crystal, symmetry, system, theory, electronic density of states near the Fermi level (within about 0.4 eV) [states/eV per atom]
C1 Ge2 Si1, P-4m2, -, WC, 0.075
As1 S2 Sb2, C2/m, "neutral sulfur-on-arsenic antisite defect, 30-atom cell", PBE+D3(BJ), 0.122
As2 Co1 Ni1, Pnnm, "(001)-oriented surface, 9.1 Å film", DFT-PBEsol, 0.688
B1 C1 Nb4 P2, P-3m1, "neutral carbon-on-phosphorus antisite defect, 32-atom cell", DFT-PBE, 0.262
Bi3 Ga4 Sb1, I4mm, "substitutional sulfur impurity at the bismuth site (site 2 of 2), 1 in 12", DFT-PBE, 0.327
Si4Ge3C, P-43m, "Al substituting for Si, 12.5% Al", DFT-PBE, 0.210
Sc3PbC, P4/mmm, under -1.5% of biaxial strain in the (001) plane (on the ordered crystal's own axes), DFT-PBEsol, 0.459
Al2 Si1, I4/mmm, "substitutional zinc impurity at the aluminum site, 1 in 18", DFT (LDA), 0.414